First-principles data

CdHg4Se2Te3 (space group Imm2, #44) by PBEsol+D3(BJ) (remark: doubtful: it includes the strain energy of another functional's geometry) -> formation energy -0.1 eV/atom
IrAsSe (space group P213, #198) by N12 -> static k value 21
Mo2Ti3Nb4 (space group P-3m1, #164) by PET-OMAD-S (machine-learned potential) -> formation energy -0.1 eV/atom
PtV5 (space group Cmmm, #65) by MACE-MPA-0 (machine-learned potential) -> G_VRH 71.82 GPa, VRH Young's modulus 193.8 GPa, Poisson's ratio (Hill) 0.349, polycrystalline longitudinal sound velocity 5.838 km s⁻¹, S-wave velocity of the polycrystalline material 2.808 km s⁻¹, Debye characteristic temperature from elastic data 393.1 K
RhNaS2 (space group P-3m1, #164), +1% [11-20] uniaxial strain by r²SCAN -> strain energy per atom 0.751 meV/atom, uniaxial tensile stress (negative in compression) 1.347 GPa
HgZn5O6 (space group C2/m, #12) by BEEF-vdW -> formation energy -1.1 eV/atom
L12 Pt3V, -2% [111] uniaxial strain by HSE (remark: doubtful) -> net spin moment 0.3 Bohr magnetons per atom [experiment: unstrained Pt3V (Cu3Au type, Pm-3m): saturation moment per atom 0.0253 μB (atomically ordered)]
NaKSb2O4 (space group C2, #5) by GGA-PBEsol (remark: doubtful) -> mh* (harmonic average over directions) 1.348 m0
ZnAlBiS (space group R3m) by GGA-PBEsol (remark: without LO-TO splitting) -> highest optical phonon frequency at Γ 399 cm-1
InGa5B2As8 (space group R3m) by HSE -> formation energy -0.2 eV/atom
AgLa2P2O (space group C2/m, #12) by r²SCAN -> average volume per atom 21 Å^3/atom
AgY2Cd (space group Fm-3m, #225) by HSE -> DOS near EF (about ±0.2 eV) 0.612 states/eV per atom, average band velocity magnitude at EF 5.597 10⁵ m/s